Calculated properties

We ran r2SCAN+rVV10 on a 5-atom Co cluster on monolayer WSe2 (lowest form found, unreacted with the surface) (remark: this method missed its lab check; rests on an intact structure that is metastable against reacting with the surface; the reference is hcp Co, though this method puts fcc lower) and found that its energy per atom relative to the bulk metal is 2.30 eV.
When the gas-phase dissociation GeMe2(SiH3) → GeMe2 + SiH3 is calculated with r2SCAN-D4//ωB97X-D3(BJ) (remark: not checked against measurements; a structure keeps a stray imaginary mode), the bond dissociation energy at 0 K is 1.99 eV.
When tetragonal BiY₂O₂ (space group No. 139) (at the r2SCAN equilibrium geometry) is calculated with r2SCAN + SOC, the product ρλ of resistivity and mean free path (constant mean free path, along a) is 19.9 ×10⁻¹⁶ Ω m², the product ρλ of resistivity and mean free path (constant mean free path, along c) is 1920 ×10⁻¹⁶ Ω m² and the product ρλ of resistivity and mean free path (constant mean free path, from the conductivity's mean over directions) is 29.7 ×10⁻¹⁶ Ω m².
We ran DD-PBE0 on HSE06 geometries on C on O's site next to a vacancy of O in monoclinic ZrO2 (space group P21/c) (charge -1, spin 1/2, on the O site with 4 Zr at a mean 2.21 Å and the O site with 3 Zr at a mean 2.09 Å, about C1 symmetry, nucleus: Zr with 7 O at 2.06 to 2.28 Å, 3.39 Å from the atom with the most spin) (remark: not checked against measurements) and found that its quadrupole coupling eQVzz/h of ⁹¹Zr is -24.7 MHz.
When *Mo(NH₂)F₆ → *MoF₆ + *NH₂ on β-Mo₂N(001) (Mo/N-terminated) is calculated with rev-vdW-DF2 (remark: this method puts whole depositions too far uphill), the reaction energy (each species adsorbed separately) is -0.49 eV.
When the Si vacancy on the Si-terminated (011) surface of MnP-type RhSi (bulk-truncated surface, most stable termination) is calculated with RPBE (remark: the same calculation in r2SCAN missed its lab check on pure metals' adatoms), the migration barrier (along [100]) is 2.21 eV, the activation energy of diffusion, formation plus migration (along [100], stoichiometric crystal at 300 °C) is 3.37 eV, the migration barrier (across [100]) is 1.50 eV and the activation energy of diffusion, formation plus migration (across [100], stoichiometric crystal at 300 °C) is 2.66 eV.
When P42/nmc-phase ZrO₂ whose cation sites are 12.5% Ga and whose anion sites are 6.25% F (zero external stress, random alloy modelled by one Zr₂₈Ga₄O₆₀F₄ SQS) is calculated with r2SCAN+rVV10, the mean Bader charge of Ga is 2.01 e, the mean Bader charge of Zr is 2.69 e, the mean Bader charge of O is -1.34 e and the mean Bader charge of F is -0.81 e.
When Al_{Zn} in rhombohedral IGZO (space group No. 160) is calculated with HSE06 (remark: a further charge may be stable; this method missed its lab check), the highest stable charge is 1 e and the lowest stable charge is 0.00 e.
When atomic nitrogen adsorbed on the (111) surface of cubic copper (space group No. 225) (unreconstructed vicinal (332), close-packed B-type steps (triangular microfacet), terrace width 11.7 Å, one N per 7.6 Å of step length, N at a step site bound to 1 step-foot, 2 step-edge and 2 terrace Cu) is calculated with PBEsol (remark: converged only to about 0.04 eV), the change in the work function from the clean surface's is 0.14 eV.
We ran r2SCAN on the (V_{Ga} + V_{As}) complex in CuAu-type In₀.₅Ga₀.₅As (In and Ga in alternate (001) planes (the real alloy is mostly random), charge 0, atom: As with 1 Ga at 2.43 Å and 2 In at 2.58 to 2.59 Å, 2.2 Å from the defect) and found that its Bader charge of As (ground state) is -0.54 e and its change in the Bader charge of As (from the perfect crystal) is 0.15 e.
We ran RPBE//rev-vdW-DF2 on the reaction Ir(EtCp)(cod)(g) + 81/2 H2O2(g) → Ir(s) + 15 CO2(g) + 51 H2O(g) (cod: 1,5-cyclooctadiene) (remark: this method missed its lab check, putting depositions too far uphill) and found that its electronic reaction energy is -128.81 eV, its reaction free energy with each gas at 1 bar (200 °C) is -145.81 eV, its reaction free energy with each gas at 1 bar (300 °C) is -149.16 eV and its reaction free energy with each gas at 1 bar (400 °C) is -152.43 eV.
We ran ωB97X-D3(BJ) on gaseous Fe(OH)2 (name: dihydroxoiron) and found that its Fe-O distance (center to ligand) is 1.791 Å and its O-Fe-O angle is 178 degrees.
We ran HSE06 (relaxed in HSE06) on an interstitial O₂ in amorphous InGaZnO_x (In:Ga:Zn = 1:2:1) (site: beside a void, species at charge 0: triplet O₂, metal bonds: none for one O and Zn at 2.46 Å for the other, Fermi level: CBM, reference: O₂ gas) (remark: a learned potential made the glass; not checked against measurements, and a related check on crystals missed; without dispersion; one site in one model) and found that its formation energy (charge 0) is 0.65 eV, its formation energy (charge -1) is 0.06 eV and its formation energy (charge -2) is -0.57 eV.
When the band of the bend of SiH bonded to four Si (2 modes per cell) at the reacting site after the step BH3(g) → BH2* + H* (at an adatom and the nearest rest atom (bare Si and bare Si)) on clean Si(111)-2×2 with adatoms (cell area 1.5 nm²) is calculated with r2SCAN+rVV10 (remark: the product may have lower forms), the harmonic wavenumber (intensity-weighted mean) is 573 cm-1 and the harmonic wavenumber with D in place of H is 421 cm-1.
When Ru–ring bond cleavage in Ru(cyclo[CH₂CHCHCHCHCH])(C₆H₆)* on Ru(0001) to give adsorbed Ru(C₆H₆) and adsorbed cyclo[CH₂CHCHCHCHCH] is calculated with r2SCAN+rVV10//rev-vdW-DF2 (remark: this method puts whole depositions too far uphill), the reaction energy (each species adsorbed separately) is -0.43 eV.
We ran r2SCAN+rVV10 on an unsupported 8-cation-layer (101) slab cleaved from ferroelectric o-HfO₂ (Pca21) (polar axis along c, N-for-O substitution on the positive face and H⁺ adsorption on the negative face, 1 of each per 36 Å² cell) (remark: not checked against measurements) and found that its spacing between cation layers 7 and 8 (counted from the polarization's positive face) is 1.615 Å.
We ran LAK on r2SCAN geometries on a Zn atom (bonded to 5 O at 2.02 to 2.20 Å) in a-In–Ga–Zn–O with cation ratio In:Ga:Zn = 4:2:3 (pristine structure from quench run 1) (remark: such values missed their lab check; a learned potential made the glass) and found that its quadrupole coupling C_Q of ⁶⁷Zn is 15.0 MHz.
When Cl atom elimination from GeCl₂(NH₂)₂ upon gas-phase electron capture to leave the GeCl(NH₂)₂⁻ anion is calculated with B2GP-PLYP-D3(BJ)//ωB97X-D3(BJ) (remark: not checked against measurements), the thermochemical threshold energy at 0 K is 1.69 eV.
When H₃PO₄ + Hf(OH)₃(OHfF(OH)₂) → P(O)(OH)₂(OHfF(OH)₂) + Hf(OH)₄ (in aqueous solution) (un-ionized molecules at 1 M in pure water, without explicit solvation) is calculated with r2SCAN-D4/SMD//B3LYP-D4 (remark: checked against only a few measurements), the Gibbs energy of reaction at 25 °C is -11.3 kJ/mol.
When the aqueous reaction between the HF₂⁻ anion and Si(OH)₂F-H that breaks the Si–H bond (explicit solvation by 3 further H2O, 1 mol dm⁻³ etchant, by an associative mechanism) is calculated with B3LYP-D4/C-PCM (remark: this method missed its lab check), the Gibbs energy rise at 25 °C (between the two points that set ωB97M-V's barrier) is 70.6 kJ/mol.
We ran r2SCAN ΔSCF on r2SCAN+rVV10 geometries on an O atom (in CHO2; bonded to C; accepting an H bond from O) of reacted HCOOH (split into CHO2 (on Si) and H (on O)) on dried amorphous SiO2, with strained, exposed Si and 1.4 free OH per nm² (coverage 0.69 per nm²) (remark: not checked against measurements; one small patch, and a learned potential made the glass; the surface is metastable, as it has a lower form; other products may be lower) and found that its core-level O 1s binding-energy shift (relative to O bonded to C in gaseous HCOOH) is -0.09 eV, its initial-state part of the O 1s shift (relative to O bonded to C in gaseous HCOOH) is 1.01 eV and its final-state (screening) part of the O 1s shift (relative to O bonded to C in gaseous HCOOH) is -1.10 eV.
We ran B2GP-PLYP-D3(BJ)//ωB97X-D3(BJ) on the gas-phase dissociative electron attachment e⁻ + FeMe2 → FeMe⁻ + CH3 (remark: not checked against measurements) and found that its thermochemical threshold energy at 0 K is 1.93 eV.
We ran r2SCAN+rVV10 on a shorted capacitor of wurtzite AlN (0001) between NiAl(110) electrodes (8 cation planes thick, CsCl-type NiAl strained to fit the film, abrupt single-domain model, planes counted from the interface that the polarization points away from) (remark: not checked against measurements; the electrode is strained by up to 6.0%) and found that its out-of-plane polar cation-anion offset in cation plane 7 is 0.60 Å and its out-of-plane polar cation-anion offset in cation plane 8 is 0.63 Å.
When interstitially incorporated Co in amorphous HfSiO₄ (charge 0 e, most stable site in each amorphous cell, cell-averaged) is calculated with r2SCAN+rVV10 on r2SCAN geometries (remark: not checked against measurements; a learned potential made the glass; the glass settled further in some cells), the solution energy (against bulk Co) is 2.32 eV and the solution energy (against a free Co atom) is -2.57 eV.
We ran LAK + Landauer transport on the CsCl-type NiAl Σ75 (3 4̄ 0)/(2 1̄1 10) asymmetric grain boundary (52.2°) decorated with O interstitials (site ranked 100 of 141 by stability with a machine-learned interatomic potential (1 = most stable), 0.81 solute atoms/nm²) (remark: the same calculation in r2SCAN missed its lab check on pure metals' clean boundaries; may depend on the cell's size; may not be converged) and found that its specific resistance added to the clean boundary's is 0.079 fΩ m², its specific resistance is 0.857 fΩ m², its mean electron reflection probability (incident from the (3 -4 0) grain) is 46.6 %, its mean electron reflection probability (incident from the (2 -11 10) grain) is 47.2 % and its Landauer conductance per area is 0.5470 ×10¹⁵ S/m².
We ran HISS on an O vacancy in the near-interface region of amorphous Al₂O₃ on (001)-oriented bixbyite In₂O₃ (0.0 Å into the bixbyite In2O3 from interface 1, total charge +1, reaction: H in the O vacancy → the vacancy + H on a nearby anion) (remark: one path at one site in one model; not checked against measurements) and found that its forward barrier is 2.17 eV.
When unsaturated Si bond on an Si atom bonded to one Ge, one O and one Si near the interface of HfO₂/SiO₂ on Si₀.₅Ge₀.₅(001) with the in-plane lattice constant of Si (0.4 Å into the Si0.5Ge0.5 from interface 4, the lower (001) face of Si0.5Ge0.5 against SiO2, total charge 0, reaction: Si• + H2 → Si-H + H) is calculated with r2SCAN (remark: one path at one site in one model; the released atom ends up bonded, not free; the products have a lower arrangement; only H's modes are counted; the same calculation in HSE06 missed its lab check), the zero-point correction to the forward barrier (with hydrogen) is -0.150 eV, the zero-point correction to the forward barrier (with deuterium) is -0.106 eV, the zero-point correction to the reverse barrier (with hydrogen) is -0.163 eV, the zero-point correction to the reverse barrier (with deuterium) is -0.116 eV, the zero-point correction to the reaction energy (with hydrogen) is 0.013 eV and the zero-point correction to the reaction energy (with deuterium) is 0.009 eV.
When cubic dititanium carbide (at the r2SCAN equilibrium geometry) is calculated with LAK + Boltzmann transport with a constant relaxation time (remark: the same calculation in r2SCAN missed its lab check on Hall coefficients for a constant mean free path), the ordinary weak-field Hall coefficient at 295 K (negative if electron-like) is 1.10 ×10⁻¹⁰ m³/C.
We ran B2GP-PLYP-D3(BJ)//ωB97X-D3(BJ) on the dissociation of CF₂CFCF₂ into CF₂CFCF and F in the gas phase (parent molecule: pentafluoroallyl radical) (remark: not checked against measurements) and found that its bond dissociation energy at 0 K is 4.30 eV.
When a C atom (in C5H11O2; bonded to H, 2 O and C) of reacted tBuCOOH (turned into C5H11O2 (with H from the slab, on Si)) on Si0.5Ge0.5(100)-(2×1), with one H on each dimer atom (coverage 0.82 per nm²) is calculated with HSE06 ΔSCF on r2SCAN+rVV10 geometries (remark: not checked against measurements; one random arrangement of the alloy; other products may be lower), the core-level C 1s binding-energy shift (relative to C bonded to 2 O and C in gaseous tBuCOOH) is -2.43 eV.
When Na on Y's site in YAG (Y3Al5O12) (space group Ia-3d) is calculated with r2SCAN with HSE06 band edges + a polaron self-interaction correction (remark: the host's gap may be too narrow), the transition level above valence band (-1/-2) is 2.09 eV and the transition level below conduction band (-1/-2) is 4.16 eV.
When the reactant complex of the gas-phase oxidative addition Mo(CH2CHCH2)Cp(CO) + H2O → MoH(CH2CHCH2)Cp(OH)(CO) (calculated as a singlet) is calculated with ωB97X-D3(BJ), the O-H distance (bond that the reaction breaks) is 0.97 Å, the O-H Mayer bond order (bond that the reaction breaks) is 0.95, the Mo-O distance (bond that the reaction forms) is 2.30 Å, the Mo-O Mayer bond order (bond that the reaction forms) is 0.33, the Mo-H distance (bond that the reaction forms) is 2.75 Å and the Mo-H Mayer bond order (bond that the reaction forms) is 0.03.